Simulation summary

Within SevenNet-l3i5+D3(BJ) (machine-learned potential), a neutral Mg vacancy in MgCdS2 [P3m1] (36-atom cell, from the pure elements) is found to have a formation energy of 4.8 eV.
Within DFT-PBEsol, a neutral missing antimony atom (v_Sb) in palladium indium antimonide (Pd2InSb) [No. 123] (vs. pure elements, 32 atoms/cell) is found to have a formation energy of 0.7 eV.
Within DFT (r2SCAN), the neutral silicon self-interstitial (Si_i) in ordered PdPtGe0.5Si1.5 [No. 6] (vs. pure elements, 32 atoms/cell) (remark: doubtful: it includes the strain energy of another functional's geometry) is found to have a formation energy of 2.7 eV.
A neutral missing silicon atom (v_Si) in ordered Ge0.5Si0.5O2 [No. 113] (vs. pure elements, 24 atoms/cell) was studied in PW91 (remark: doubtful: it includes the strain energy of another functional's geometry), where its formation energy equals 13.4 eV.
Within PET-MAD-S 1.6 (machine-learned potential), a neutral F interstitial in 4H-SiC [P63mc] (32-atom cell, C-rich) is found to have a formation energy of 1.2 eV.
A neutral W vacancy in WMoSe2Te2 [P-6m2] (24-atom cell, from the pure elements) was studied in PET-OMat-S (machine-learned potential) (remark: doubtful: it includes the strain energy of another functional's geometry), where its formation energy equals 1.7 eV.
Within DFT-PBEsol, a neutral missing gallium atom (v_Ga) in a sheet of gallium selenide (GaSe) (supercell of 32 atoms, under selenium-rich conditions) is found to have a formation energy of 1.4 eV.
Within DFT (r2SCAN), a neutral missing nitrogen atom (v_N) in Al2NP [No. 160] (vs. pure elements, 28 atoms/cell) (remark: doubtful: it includes the strain energy of another functional's geometry) is found to have a formation energy of 4.1 eV.
A neutral missing titanium atom (Va_Ti) (next to 6 N) in Ti2VCN2 [No. 156] (vs. pure elements, 24 atoms/cell) was studied in MACE-MPA-0 (machine-learned potential), where its formation energy equals 4.0 eV.
Neutral carbon at an interstitial site (C_i) in tungsten molybdenum nitride (W2MoN3) [No. 187] (vs. pure elements, 24 atoms/cell) was studied in DFT (LDA), where its formation energy equals 3.6 eV.
Within DFT (LDA), a neutral missing selenium atom (Va_Se) in WVS3Se [No. 156] (vs. pure elements, 24 atoms/cell) (remark: doubtful: it includes the strain energy of another functional's geometry) is found to have a formation energy of 2.9 eV.
Within DFT-PBE, a neutral missing oxygen atom (v_O) (site 1 of 2) in SiO2 [No. 33] (supercell of 24 atoms, under oxygen-rich conditions) is found to have a formation energy of 5.0 eV.
Within MACE-MPA-0 (machine-learned potential), a neutral Pt-on-S antisite in Pt3SSe5 [P3m1] (36-atom cell, from the pure elements) (remark: doubtful: it includes the strain energy of another functional's geometry) is found to have a formation energy of 0.6 eV.
Within PET-OMat-S (machine-learned potential), a neutral silicon antisite on the tin site (Si_Sn) (4-fold site) in ordered Sn0.5Ge0.25Si0.25O2 [No. 82] (vs. pure elements, 24 atoms/cell) is found to have a formation energy of -1.0 eV.
Within DFT (LDA), neutral hydrogen at an interstitial site (H_i) in ordered NbS0.5Se1.5 [No. 187] (vs. pure elements, 36 atoms/cell) (remark: doubtful: it includes the strain energy of another functional's geometry) is found to have a formation energy of -1.0 eV.
Within vdW-DF2, a neutral missing nitrogen atom (v_N) (next to 1 Ge) in MgGeN2 [No. 156] (vs. pure elements, 36 atoms/cell) (remark: doubtful: it includes the strain energy of another functional's geometry) is found to have a formation energy of 1.7 eV.
Within revPBE, a neutral Si-on-Ge antisite in SiGe [Pmma] (32-atom cell, Ge-rich) (remark: doubtful: it includes the strain energy of another functional's geometry) is found to have a formation energy of -0.1 eV.
A neutral missing aluminum atom (v_Al) in barium cadmium aluminum silicide (BaCdAlSi2) [No. 156] (vs. pure elements, 30 atoms/cell) was studied in AM05 (remark: doubtful: it includes the strain energy of another functional's geometry), where its formation energy equals 0.8 eV.
Within MACE-MPA-0 (machine-learned potential), a neutral Sr vacancy in Sr2HfTiO6 [I4/m] (40-atom cell, from the pure elements) is found to have a formation energy of 7.4 eV.
Within PET-OMat-S (machine-learned potential), a neutral cobalt antisite on the silicon site (Co_Si) (site 1 of 2) in cobalt platinum silicide (CoPtSi2) [No. 31] (vs. pure elements, 32 atoms/cell) is found to have a formation energy of 2.1 eV.
A neutral Mo-on-S antisite (site 3 of 3) in Mo2S3Se [P3m1] (24-atom cell, from the pure elements) was studied in MACE-MPA-0 (machine-learned potential) (remark: doubtful: it includes the strain energy of another functional's geometry), where its formation energy equals 4.1 eV.
Within PET-OMat-S (machine-learned potential), a neutral missing nitrogen atom (v_N) (next to 1 Ge and 2 Si) in ordered Ge0.5Si2.5N4 [No. 82] (vs. pure elements, 28 atoms/cell) is found to have a formation energy of 3.6 eV.
A neutral Li interstitial in MgZnO2 [P3m1] (under +1.5% of biaxial strain in the (0001) plane, 36-atom cell, from the pure elements) was studied in DFT-PBE (remark: doubtful: it includes the strain energy of another functional's geometry), where its formation energy equals 1.0 eV.
Within PET-OMat-S (machine-learned potential), a neutral missing carbon atom (v_C) (site 1 of 2) in tin carbide (SnC) [No. 186] (supercell of 32 atoms, under carbon-rich conditions) is found to have a formation energy of 0.3 eV.
A neutral W-on-Mo antisite (next to 1 S and 5 Se) in WMoS2Se2 [Pm] (24-atom cell, from the pure elements) was studied in SevenNet-l3i5+D3(BJ) (machine-learned potential), where its formation energy equals 0.3 eV.
The neutral tungsten self-interstitial (W_i) in ordered W0.25Mo0.75Se2 [No. 25] (vs. pure elements, 24 atoms/cell) was studied in MACE-MPA-0 (machine-learned potential) (remark: doubtful: it includes the strain energy of another functional's geometry), where its formation energy equals 3.0 eV.
Within r2SCAN+D3(BJ), the neutral hafnium self-interstitial (Hf_i) in ordered HfPtS3.5Se0.5 [No. 1] (vs. pure elements, 24 atoms/cell) is found to have a formation energy of -2.5 eV.
A neutral missing rubidium atom (v_Rb) in rubidium potassium tantalum oxide (Rb2KTaO8) [No. 121] (vs. pure elements, 24 atoms/cell) was studied in DFT-PBEsol, where its formation energy equals 4.0 eV.
A neutral missing beryllium atom (v_Be) (next to 3 P) in ordered KBeAs0.5P0.5 [No. 187] (vs. pure elements, 24 atoms/cell) was studied in DFT-PBE, where its formation energy equals 2.0 eV.
Within DFT-PBE, a neutral missing silicon atom (v_Si) in MgB2Si2 [No. 14] (vs. pure elements, 30 atoms/cell) (remark: doubtful: it includes the strain energy of another functional's geometry) is found to have a formation energy of 3.6 eV.
A neutral missing indium atom (v_In) (site 4 of 5) in ordered InP0.6Sb0.4 [No. 8] (vs. pure elements, 30 atoms/cell) was studied in DFT-PBEsol (remark: doubtful), where its formation energy equals 2.4 eV.
Within rSCAN, a neutral missing cobalt atom (v_Co) in B20 CoSi (supercell of 32 atoms, under cobalt-rich conditions) (remark: doubtful: it includes the strain energy of another functional's geometry) is found to have a formation energy of 1.2 eV.